Relaxed structures from a DFT study of the reaction O-B(NMe2)2* + H2O → O-B(NMe2)(OH)* + HNMe2 (co-reactant's ligand exchange; following O-H* + B(NMe2)3 → O-B(NMe2)2* + HNMe2; the grafted B is bonded to one O of the surface) on α-cristobalite SiO2(101) with 4.9 single silanols per nm²

They can include metastable forms, forms that only their symmetry keeps from distorting, and reference structures, such as a clean host or a free molecule. Many lattices were held, and may come from another functional. Learned potentials proposed many of the starting structures, and made any amorphous part.

A slab (1 B, 2 C, 22 H, 1 N, 65 O and 32 Si atoms), relaxed in r2SCAN+rVV10 with the first 40 atoms held:
123
Lattice="12.8567 0 0 -2.0524 12.6918 0 0 0 25" pbc="T T F"
H 7.08 2.814 6
H 3.353 5.987 6
H -0.375 9.16 6
H 8.755 12.333 6
H 1.73 0.184 6.474
H 10.859 3.357 6.474
H 7.132 6.53 6.474
H 3.405 9.703 6.474
O 5.86 1.102 7.332
O 2.133 4.275 7.332
O 11.262 7.448 7.332
O 7.535 10.621 7.332
Si 6.589 2.542 7.355
Si 2.862 5.715 7.355
Si -0.866 8.888 7.355
Si 8.264 12.061 7.355
Si 2.254 0.294 7.843
O 9.266 0.518 7.774
Si 11.383 3.467 7.843
O 5.539 3.691 7.774
Si 7.656 6.64 7.843
O 1.812 6.864 7.774
Si 3.929 9.813 7.843
O 10.942 10.037 7.774
O 0 2.816 7.898
O 9.129 5.989 7.898
O 5.402 9.162 7.898
O 1.675 12.335 7.898
Si 5.232 0.017 8.345
O 2.383 1.84 8.29
Si 1.505 3.19 8.345
O 11.512 5.013 8.29
Si 10.634 6.363 8.345
O 7.785 8.186 8.29
Si 6.907 9.536 8.345
O 4.058 11.358 8.29
O 7.806 2.577 8.414
O 4.078 5.75 8.414
O 0.351 8.923 8.414
O 9.48 12.096 8.414
Si 9.109 1.722 8.847
O 10.41 2.678 8.865
Si 5.378 4.892 8.857
O 6.68 5.848 8.865
Si 1.649 8.066 8.855
O 2.956 9.017 8.868
Si 10.775 11.238 8.851
O -0.772 12.187 8.868
O 5.273 0.623 9.84
O 1.548 3.831 9.824
O 10.671 7.013 9.819
O 6.915 10.156 9.835
O 8.936 1.154 10.346
O 10.518 10.674 10.341
O 5.191 4.33 10.363
O 1.43 7.505 10.356
O 0.139 2.115 11.216
O 9.18 5.351 11.196
Si 4.613 0.368 11.287
Si 0.889 3.55 11.264
Si 9.988 6.755 11.25
O 5.471 8.524 11.31
Si 6.273 9.936 11.296
O 1.76 11.652 11.274
O 3.596 1.586 11.597
O -0.156 4.734 11.604
O 8.977 7.962 11.591
O 5.287 11.168 11.634
Si 9.434 1.393 11.868
Si 5.663 4.525 11.903
Si 1.903 7.676 11.895
Si 11.048 10.837 11.861
O -0.34 10.187 11.97
O 10.897 0.766 12.118
O 7.143 3.927 12.141
O 3.379 7.058 12.094
O 9.553 2.961 12.235
O 5.757 6.089 12.307
O 2.021 9.228 12.338
O -1.655 12.393 12.281
O 5.762 0.391 12.429
Si 12.452 1.1 12.366
O 2.046 3.572 12.397
Si 8.691 4.32 12.354
O 11.142 6.732 12.383
Si 4.906 7.46 12.4
O 7.447 9.945 12.406
Si 1.167 10.604 12.366
Si 3.365 2.7 12.75
Si -0.4 5.861 12.744
O 8.372 0.647 12.822
O 4.629 3.708 12.846
O 0.868 6.861 12.836
Si 8.754 9.064 12.761
O 10.032 10.054 12.847
Si 5.087 12.298 12.779
O -0.177 1.811 13.819
O 8.924 5.023 13.809
O 1.245 11.304 13.828
O 4.996 8.12 13.893
H 9.831 4.979 14.147
H 3.348 1.033 14.243
H 0.724 1.754 14.17
O 3.036 1.946 14.159
O -0.757 5.13 14.156
H 5.885 8.281 14.237
O 8.423 8.321 14.168
O 4.977 11.615 14.228
H -0.43 4.23 14.278
H 8.701 7.401 14.26
H 1.801 10.835 14.482
H 3.783 9.572 14.792
H 7.001 1.235 15.148
B 3.971 11.493 15.167
O 3.344 10.264 15.313
H 5.416 1.951 15.506
C 6.163 1.222 15.844
N 3.54 12.582 15.94
H 3.687 0.43 16.673
H 6.532 1.55 16.824
C 2.483 12.471 16.927
H 2.131 11.443 16.992
H 4.897 0.085 17.917

A slab (1 B, 2 C, 22 H, 1 N, 65 O and 32 Si atoms), relaxed in r2SCAN+rVV10 with the first 40 atoms held:
123
Lattice="12.8567 0 0 -2.0524 12.6918 0 0 0 25" pbc="T T F"
H 7.08 2.814 6
H 3.353 5.987 6
H -0.375 9.16 6
H 8.755 12.333 6
H 1.73 0.184 6.474
H 10.859 3.357 6.474
H 7.132 6.53 6.474
H 3.405 9.703 6.474
O 5.86 1.102 7.332
O 2.133 4.275 7.332
O 11.262 7.448 7.332
O 7.535 10.621 7.332
Si 6.589 2.542 7.355
Si 2.862 5.715 7.355
Si -0.866 8.888 7.355
Si 8.264 12.061 7.355
Si 2.254 0.294 7.843
O 9.266 0.518 7.774
Si 11.383 3.467 7.843
O 5.539 3.691 7.774
Si 7.656 6.64 7.843
O 1.812 6.864 7.774
Si 3.929 9.813 7.843
O 10.942 10.037 7.774
O 0 2.816 7.898
O 9.129 5.989 7.898
O 5.402 9.162 7.898
O 1.675 12.335 7.898
Si 5.232 0.017 8.345
O 2.383 1.84 8.29
Si 1.505 3.19 8.345
O 11.512 5.013 8.29
Si 10.634 6.363 8.345
O 7.785 8.186 8.29
Si 6.907 9.536 8.345
O 4.058 11.358 8.29
O 7.806 2.577 8.414
O 4.078 5.75 8.414
O 0.351 8.923 8.414
O 9.48 12.096 8.414
Si 9.11 1.724 8.846
O 10.409 2.68 8.864
Si 5.378 4.889 8.85
O 6.677 5.85 8.865
Si 1.649 8.064 8.853
O 2.955 9.018 8.868
Si 10.78 11.238 8.855
O -0.773 12.192 8.866
O 5.258 0.647 9.828
O 1.539 3.843 9.818
O 10.684 7.023 9.812
O 6.87 10.159 9.844
O 8.946 1.157 10.348
O 5.193 4.277 10.334
O 1.444 7.477 10.344
O 10.57 10.673 10.355
O 0.12 2.155 11.229
O 9.156 5.398 11.184
Si 9.985 6.788 11.238
Si 4.601 0.417 11.28
Si 0.877 3.587 11.261
Si 6.26 9.977 11.33
O 1.776 11.687 11.287
O 5.443 8.578 11.393
O 3.569 1.625 11.589
O -0.164 4.777 11.591
O 8.989 8.014 11.553
O 5.29 11.208 11.729
Si 9.442 1.434 11.865
Si 5.678 4.507 11.862
Si 1.921 7.674 11.879
Si 11.083 10.866 11.883
O 10.893 0.79 12.143
O 7.156 3.909 12.117
O 3.385 7.031 12.108
O -0.301 10.245 12.068
O 9.589 3.01 12.193
O 5.794 6.085 12.177
Si 8.692 4.345 12.331
O 2.06 9.233 12.264
O -1.655 12.429 12.276
O 5.765 0.496 12.398
Si 12.449 1.131 12.378
O 2.037 3.624 12.39
O 11.13 6.764 12.382
Si 4.92 7.422 12.402
O 7.465 9.984 12.411
Si 1.237 10.621 12.394
Si 3.353 2.747 12.739
Si -0.406 5.899 12.737
Si 8.772 9.093 12.742
O 8.365 0.735 12.832
O 4.631 3.737 12.828
O 0.864 6.897 12.832
Si 5.065 12.402 12.812
O 10.049 10.081 12.855
O -0.169 1.828 13.835
O 8.914 5.048 13.79
O 1.434 11.257 13.869
O 5.055 7.902 13.953
H 9.817 4.995 14.137
O 8.45 8.306 14.133
H 0.74 1.785 14.167
O 2.998 2.026 14.157
O -0.764 5.17 14.151
H 8.706 7.374 14.176
H 5.93 8.194 14.244
H 3.417 1.177 14.342
H -0.407 4.285 14.293
O 4.903 11.872 14.312
H 2.164 10.855 14.39
H 7.208 11.796 15.021
H 3.692 9.119 15.115
O 3.606 10.079 15.078
B 4.836 10.724 15.062
H 8.054 10.336 15.581
N 5.961 10.288 15.785
C 7.22 11.017 15.782
H 6.71 8.443 16.477
C 5.948 9.191 16.733
H 4.974 8.701 16.758
H 7.395 11.488 16.758
H 6.169 9.552 17.746

A slab (1 B, 2 C, 22 H, 1 N, 65 O and 32 Si atoms), relaxed in r2SCAN+rVV10 with the first 40 atoms held:
123
Lattice="12.8567 0 0 -2.0524 12.6918 0 0 0 25" pbc="T T F"
H 7.08 2.814 6
H 3.353 5.987 6
H -0.375 9.16 6
H 8.755 12.333 6
H 1.73 0.184 6.474
H 10.859 3.357 6.474
H 7.132 6.53 6.474
H 3.405 9.703 6.474
O 5.86 1.102 7.332
O 2.133 4.275 7.332
O 11.262 7.448 7.332
O 7.535 10.621 7.332
Si 6.589 2.542 7.355
Si 2.862 5.715 7.355
Si -0.866 8.888 7.355
Si 8.264 12.061 7.355
Si 2.254 0.294 7.843
O 9.266 0.518 7.774
Si 11.383 3.467 7.843
O 5.539 3.691 7.774
Si 7.656 6.64 7.843
O 1.812 6.864 7.774
Si 3.929 9.813 7.843
O 10.942 10.037 7.774
O 0 2.816 7.898
O 9.129 5.989 7.898
O 5.402 9.162 7.898
O 1.675 12.335 7.898
Si 5.232 0.017 8.345
O 2.383 1.84 8.29
Si 1.505 3.19 8.345
O 11.512 5.013 8.29
Si 10.634 6.363 8.345
O 7.785 8.186 8.29
Si 6.907 9.536 8.345
O 4.058 11.358 8.29
O 7.806 2.577 8.414
O 4.078 5.75 8.414
O 0.351 8.923 8.414
O 9.48 12.096 8.414
Si 9.109 1.72 8.85
Si 5.379 4.891 8.85
Si 10.775 11.237 8.849
O 10.409 2.677 8.866
O 6.679 5.85 8.865
Si 1.651 8.065 8.859
O 2.954 9.022 8.866
O -0.772 12.187 8.869
O 5.222 0.651 9.825
O 1.556 3.834 9.823
O 10.686 7.016 9.816
O 6.892 10.183 9.831
O 5.211 4.28 10.337
O 10.513 10.662 10.334
O 8.943 1.145 10.353
O 1.478 7.496 10.363
O 0.186 2.111 11.233
O 9.236 5.334 11.197
Si 4.63 0.421 11.305
Si 0.917 3.555 11.272
Si 10.025 6.747 11.255
O 5.51 8.533 11.316
Si 6.302 9.943 11.313
O 1.868 11.665 11.386
O -0.139 4.73 11.613
O 9 7.94 11.604
O 3.594 1.603 11.673
O 5.305 11.144 11.744
Si 11.1 10.814 11.834
Si 9.49 1.373 11.862
Si 5.724 4.504 11.857
Si 1.969 7.67 11.9
O -0.282 10.172 11.877
O 10.952 0.739 12.084
O 7.198 3.885 12.105
O 3.446 7.054 12.118
O 9.613 2.94 12.229
O 5.846 6.074 12.192
O 5.873 0.543 12.336
Si 8.739 4.293 12.341
O 2.075 9.222 12.335
O -1.603 12.367 12.256
Si 12.505 1.07 12.361
O 2.072 3.606 12.404
O 11.186 6.744 12.381
Si 4.991 7.43 12.392
O 7.515 9.966 12.381
Si 1.193 10.58 12.396
Si -0.357 5.871 12.745
Si 3.396 2.761 12.796
O 4.696 3.73 12.838
O 0.925 6.851 12.834
Si 8.803 9.066 12.753
O 10.106 10.021 12.84
Si 5.108 12.36 12.784
O 8.456 0.625 12.856
O -0.139 1.747 13.829
O 8.951 4.981 13.806
O 5.186 7.991 13.901
O 1.063 11.176 13.886
H 9.859 4.949 14.143
H 0.747 1.653 14.208
O -0.725 5.162 14.167
H 6.097 8.132 14.195
O 8.438 8.346 14.168
O 3.085 2.137 14.259
H -0.337 4.295 14.337
H 8.763 7.447 14.298
O 4.776 11.83 14.282
H 1.815 11.213 14.513
H 6.084 1.496 14.736
H 3.801 1.651 14.704
H 4.042 9.66 15.13
B 3.804 12.271 15.153
O 5.524 0.923 15.271
H 2.461 9.324 15.854
C 3.375 9.921 15.948
N 3.05 11.343 15.91
H 4.006 0.138 16.913
H 3.855 9.657 16.898
H 1.172 11.236 16.852
C 2.13 11.757 16.961
H 2.538 11.513 17.949

A slab (1 B, 2 C, 22 H, 1 N, 65 O and 32 Si atoms), relaxed in r2SCAN+rVV10 with the first 40 atoms held:
123
Lattice="12.8567 0 0 -2.0524 12.6918 0 0 0 25" pbc="T T F"
H 7.08 2.814 6
H 3.353 5.987 6
H -0.375 9.16 6
H 8.755 12.333 6
H 1.73 0.184 6.474
H 10.859 3.357 6.474
H 7.132 6.53 6.474
H 3.405 9.703 6.474
O 5.86 1.102 7.332
O 2.133 4.275 7.332
O 11.262 7.448 7.332
O 7.535 10.621 7.332
Si 6.589 2.542 7.355
Si 2.862 5.715 7.355
Si -0.866 8.888 7.355
Si 8.264 12.061 7.355
Si 2.254 0.294 7.843
O 9.266 0.518 7.774
Si 11.383 3.467 7.843
O 5.539 3.691 7.774
Si 7.656 6.64 7.843
O 1.812 6.864 7.774
Si 3.929 9.813 7.843
O 10.942 10.037 7.774
O 0 2.816 7.898
O 9.129 5.989 7.898
O 5.402 9.162 7.898
O 1.675 12.335 7.898
Si 5.232 0.017 8.345
O 2.383 1.84 8.29
Si 1.505 3.19 8.345
O 11.512 5.013 8.29
Si 10.634 6.363 8.345
O 7.785 8.186 8.29
Si 6.907 9.536 8.345
O 4.058 11.358 8.29
O 7.806 2.577 8.414
O 4.078 5.75 8.414
O 0.351 8.923 8.414
O 9.48 12.096 8.414
Si 9.109 1.722 8.848
O 10.41 2.678 8.865
Si 5.379 4.893 8.857
O 6.681 5.849 8.866
Si 1.649 8.066 8.854
O 2.956 9.018 8.869
Si 10.775 11.238 8.851
O -0.772 12.187 8.868
O 5.271 0.623 9.84
O 1.545 3.83 9.826
O 10.671 7.015 9.817
O 6.913 10.159 9.834
O 8.939 1.149 10.346
O 10.518 10.669 10.339
O 5.195 4.331 10.364
O 1.432 7.503 10.354
O 0.135 2.121 11.226
O 9.182 5.354 11.197
Si 9.987 6.759 11.249
Si 4.613 0.374 11.289
Si 0.889 3.554 11.269
O 5.471 8.529 11.311
Si 6.273 9.94 11.296
O 1.756 11.661 11.28
O 3.601 1.596 11.6
O -0.152 4.742 11.61
O 8.975 7.966 11.591
O 5.286 11.17 11.638
Si 9.437 1.392 11.867
Si 5.668 4.531 11.903
Si 1.907 7.68 11.892
Si 11.052 10.834 11.857
O -0.337 10.182 11.966
O 10.899 0.763 12.125
O 7.147 3.931 12.146
O 3.382 7.059 12.093
O 9.555 2.961 12.227
O 5.763 6.096 12.306
O 2.03 9.233 12.328
O -1.65 12.391 12.27
O 5.763 0.397 12.43
Si 12.455 1.095 12.371
O 2.047 3.577 12.401
Si 8.696 4.321 12.354
O 11.143 6.742 12.381
Si 4.909 7.464 12.4
O 7.449 9.953 12.404
Si 1.168 10.604 12.366
Si -0.4 5.873 12.744
O 8.374 0.649 12.822
Si 3.37 2.71 12.752
O 4.632 3.719 12.847
O 0.87 6.871 12.836
Si 8.755 9.069 12.759
O 10.035 10.055 12.846
Si 5.087 12.302 12.781
O -0.17 1.79 13.829
O 8.936 5.017 13.811
O 1.241 11.289 13.834
O 4.997 8.123 13.893
H 9.848 4.983 14.138
H 0.734 1.735 14.173
O 3.044 1.964 14.167
O -0.767 5.154 14.161
H 5.887 8.282 14.237
O 8.418 8.331 14.168
O 4.974 11.626 14.233
H 3.397 1.071 14.279
H -0.401 4.275 14.318
H 8.708 7.416 14.27
H 1.807 10.821 14.48
H 3.784 9.577 14.787
H 6.986 1.242 15.15
B 3.966 11.498 15.168
O 3.345 10.267 15.312
H 5.429 1.97 15.595
C 6.174 1.216 15.877
N 3.53 12.585 15.943
H 3.721 0.476 16.743
H 6.585 1.501 16.854
C 2.488 12.466 16.946
H 2.09 11.453 16.96
H 4.933 0.007 17.944

A slab (1 B, 2 C, 22 H, 1 N, 65 O and 32 Si atoms), relaxed in r2SCAN+rVV10 with the first 40 atoms held:
123
Lattice="12.8567 0 0 -2.0524 12.6918 0 0 0 25" pbc="T T F"
H 7.08 2.814 6
H 3.353 5.987 6
H -0.375 9.16 6
H 8.755 12.333 6
H 1.73 0.184 6.474
H 10.859 3.357 6.474
H 7.132 6.53 6.474
H 3.405 9.703 6.474
O 5.86 1.102 7.332
O 2.133 4.275 7.332
O 11.262 7.448 7.332
O 7.535 10.621 7.332
Si 6.589 2.542 7.355
Si 2.862 5.715 7.355
Si -0.866 8.888 7.355
Si 8.264 12.061 7.355
Si 2.254 0.294 7.843
O 9.266 0.518 7.774
Si 11.383 3.467 7.843
O 5.539 3.691 7.774
Si 7.656 6.64 7.843
O 1.812 6.864 7.774
Si 3.929 9.813 7.843
O 10.942 10.037 7.774
O 0 2.816 7.898
O 9.129 5.989 7.898
O 5.402 9.162 7.898
O 1.675 12.335 7.898
Si 5.232 0.017 8.345
O 2.383 1.84 8.29
Si 1.505 3.19 8.345
O 11.512 5.013 8.29
Si 10.634 6.363 8.345
O 7.785 8.186 8.29
Si 6.907 9.536 8.345
O 4.058 11.358 8.29
O 7.806 2.577 8.414
O 4.078 5.75 8.414
O 0.351 8.923 8.414
O 9.48 12.096 8.414
Si 9.109 1.722 8.849
O 10.41 2.678 8.866
Si 5.38 4.892 8.851
O 6.68 5.85 8.865
Si 1.65 8.065 8.857
O 2.954 9.02 8.866
Si 10.777 11.237 8.851
O -0.773 12.189 8.869
O 5.24 0.644 9.829
O 1.545 3.828 9.828
O 10.668 7.016 9.818
O 6.9 10.171 9.834
O 5.206 4.297 10.342
O 10.535 10.663 10.339
O 8.941 1.15 10.351
O 1.454 7.493 10.356
O 0.115 2.142 11.235
O 9.19 5.361 11.211
Si 4.594 0.419 11.286
Si 0.88 3.57 11.27
Si 9.99 6.768 11.253
O 5.462 8.546 11.313
Si 6.263 9.951 11.3
O 1.793 11.681 11.34
O 3.573 1.628 11.61
O -0.155 4.766 11.6
O 8.976 7.975 11.592
O 5.27 11.175 11.664
Si 9.442 1.392 11.872
Si 5.688 4.531 11.871
Si 1.935 7.687 11.895
Si 11.07 10.841 11.858
O -0.321 10.193 11.99
O 10.899 0.758 12.139
O 7.159 3.916 12.138
O 3.403 7.056 12.114
O 9.569 2.961 12.23
O 5.803 6.1 12.216
O 2.051 9.245 12.298
O -1.643 12.402 12.251
O 5.785 0.503 12.381
Si 12.457 1.099 12.371
O 2.025 3.594 12.417
Si 8.703 4.318 12.358
O 11.147 6.763 12.385
Si 4.938 7.456 12.401
O 7.45 9.971 12.4
Si 1.185 10.607 12.403
Si -0.39 5.897 12.739
O 8.38 0.65 12.836
Si 3.368 2.757 12.758
O 4.637 3.755 12.826
O 0.882 6.887 12.835
Si 8.758 9.088 12.751
O 10.039 10.073 12.843
Si 5.059 12.344 12.755
O -0.159 1.773 13.839
O 8.941 5.001 13.822
O 5.095 8.037 13.905
O 1.146 11.221 13.893
H 9.86 4.983 14.132
H 0.744 1.699 14.18
O 3.075 2.057 14.2
O -0.757 5.17 14.154
H 5.991 8.231 14.206
O 8.429 8.357 14.169
O 4.813 11.706 14.217
H -0.37 4.301 14.31
H 8.709 7.438 14.262
H 1.935 11.506 14.379
H 3.682 1.357 14.476
H 6.947 11.824 15.319
B 4.423 12.347 15.37
O 3.046 12.561 15.497
H 9.405 0.699 16.046
C 6.78 12.465 16.183
N 7.414 0.059 16.33
H 4.825 0.126 16.381
H 7.16 11.956 17.076
C 7.116 0.852 17.501
H 7.685 1.79 17.483
H 6.059 1.122 17.552
H 7.376 0.317 18.423
